Y on Al's site next to a vacancy of O in alpha-Al2O3 (R-3c) (net spin 1 μB at charge -1 and 0 μB at charge -2) was studied in r2SCAN + one-dimensional multiphonon theory with HSE06 coupling (remark: the spin is unsure; a lower electronic state was found; such values missed their lab check badly, and real capture can be far faster), where its electron-capture cross section of the -1 charge state at room temperature, direct multiphonon process equals 9.2e-23 cm².
Within HISS + one-dimensional multiphonon theory with HSE06 coupling, a complex of a Zn substitutional on Al and an interstitial H atom (Zn_Al–H_i) in w-AlN (spin state with total moment 1 μB for defect charge +1 and 0 μB for defect charge 0) (remark: other routes probably dominate; such values missed their lab check badly, and real capture can be far faster) is found to have a hole capture cross-section σ_p at room temperature via direct multiphonon emission, defect charge q = 0 before capture of 4.5e-17 cm².
Within HSE06 + one-dimensional multiphonon theory, a C substitutional on O (C_O) in polar orthorhombic HfO2 (Pca21) (O site, CN = 4 (Hf), d_avg = 2.18 Å, M = 0 μB (q = +2), 1 μB (q = +1), metastable at q = +2) (remark: such values missed their lab check badly, and real capture can be far faster) is found to have a hole capture cross-section σ_p at room temperature via direct multiphonon emission, defect charge q = +1 before capture of 1.4e-21 cm², a hole capture cross-section σ_p at 150 K via direct multiphonon emission, defect charge q = +1 before capture of 5.1e-23 cm², a hole capture cross-section σ_p at 450 K via direct multiphonon emission, defect charge q = +1 before capture of 1.5e-20 cm², a direct multiphonon rate coefficient for hole capture at room temperature into the defect with initial charge q = +1 of 9e-15 cm³/s and an activation energy of the hole capture cross section near 300 K for charge state +1 of 0.14 eV.
Within HISS + one-dimensional multiphonon theory with HSE06 coupling, a complex of a Zn substitutional on Ga and an As-site vacancy (Zn_Ga–V_As) in cubic AsGa (overall spin moment 1 μB when the defect charge is +1, 0 μB when it is 0, metastable arrangement when it is 0) (remark: one charge is never the lowest (negative U); one vibration describes it poorly; such values missed their lab check badly, and real capture can be far faster) is found to have a hole capture cross-section σ_p at room temperature via direct multiphonon emission, defect charge q = 0 before capture of 5.7e-16 cm².
Al on Si's site next to Al on Si's site in diamond cubic Si (Fd-3m) (net spin 0 μB at charge 0 and 1 μB at charge -1) was studied in HISS + one-dimensional multiphonon theory with HSE06 coupling (remark: from an extrapolated curve; such values missed their lab check badly, and real capture can be far faster), where its electron-capture cross section of the 0 charge state at room temperature, direct multiphonon process equals 3.4e-17 cm².
Be on Ga's site next to Mg on Ga's site in wurtzite GaN (P63mc) (net spin 1 μB at charge -1 and 0 μB at charge -2) was studied in HISS + one-dimensional multiphonon theory with HSE06 coupling (remark: the pair isn't bound at some charges; from an extrapolated curve; near or past the s-wave limit, so it only shows fast capture; such values missed their lab check badly, and real capture can be far faster), where its hole capture cross-section σ_p at room temperature via direct multiphonon emission, defect charge q = -2 before capture equals 1.4e-13 cm².
A Pd substitutional on Ga (Pd_Ga) in beta-Ga2O3 (C2/m) (Ga site in a shell of 6 O, mean radius 2.00 Å, charge states 0 and -1 with net moments of 1 μB and 2 μB respectively) was studied in HISS + one-dimensional multiphonon theory with HSE06 coupling (remark: such values missed their lab check badly, and real capture can be far faster), where its electron-capture cross section of the 0 charge state at room temperature, direct multiphonon process equals 6.2e-16 cm².
A Ti substitutional on Hf (Ti_Hf) in HfO4Zr (Pc) (spin state with total moment 2 μB for defect charge +2 and 1 μB for defect charge +1) was studied in DD-r2SCAN + one-dimensional multiphonon theory with HSE06 coupling (remark: the same atoms are lower as another defect; the host also self-traps holes; from an extrapolated curve; such values missed their lab check badly, and real capture can be far faster), where its hole capture cross-section σ_p at room temperature via direct multiphonon emission, defect charge q = +1 before capture equals 1.3e-16 cm².
An Au substitutional on Si (Au_Si) in 3C-CSi (spin state with total moment 3 μB for defect charge 0 and 2 μB for defect charge -1) was studied in HISS + one-dimensional multiphonon theory with HSE06 coupling (remark: the spin is unsure; from an extrapolated curve; such values missed their lab check badly, and real capture can be far faster), where its electron-capture cross section of the 0 charge state at room temperature, direct multiphonon process equals 7.6e-17 cm².